When C8H12N2NiO4S in Pmc21 is calculated with r2SCAN+rVV10, the V_zz at the N nucleus is -6.07 ×10²¹ V/m², the EFG asymmetry parameter η at the N site is 0.41, the modulus of the nitrogen nuclear quadrupole coupling e²Qq/h is 3.00 MHz, the maximum nitrogen nuclear quadrupole resonance (NQR) frequency is 2.55 MHz, the V_zz at the Ni nucleus is 2.59 ×10²¹ V/m² and the EFG asymmetry parameter η at the Ni site is 0.67.

We ran DFT-r2SCAN on PtSr2LiO6 in P21/c and found that its ΔH_f is -1.8 eV per atom.

We ran DFT-r2SCAN on In2Ca6NF in Fm-3m and found that its indium site moment is 0.11 μ_B.

When Sr2GaSbP in P21/m is calculated with r2SCAN+rVV10, the interband part of Im ε(ω) at a photon energy of 3 eV is 9.5 and the interband part of Im ε(ω) at a photon energy of 5 eV is 8.2.

When Tc2ScHgO8 in P-3m1 is calculated with r2SCAN+rVV10, the density of states at the Fermi energy including spin-orbit interaction is 0.40 per eV per atom.

When CoY2Si in P21/m is calculated with DFT-r2SCAN, the closest Co–Si contact distance is 2.51 Å and the closest Y–Co contact distance is 2.88 Å.

We ran DFT-r2SCAN on ZrZnCu2S4 in I-42m and found that its V_zz at the Cu nucleus is -0.63 ×10²¹ V/m², its EFG asymmetry parameter η at the Cu site is 0.00, its modulus of the copper nuclear quadrupole coupling e²Qq/h is 3.34 MHz, its maximum copper nuclear quadrupole resonance (NQR) frequency is 1.67 MHz, its V_zz at the Zn nucleus is 0.11 ×10²¹ V/m² and its EFG asymmetry parameter η at the Zn site is 0.00.

When C7H3Br2NO5 in P21/c is calculated with r2SCAN+rVV10, the closest H–O contact distance is 0.99 Å, the closest C–H contact distance is 1.08 Å, the closest C–O contact distance is 1.23 Å, the closest O–N contact distance is 1.23 Å, the closest C–C contact distance is 1.37 Å and the closest C–Br contact distance is 1.88 Å.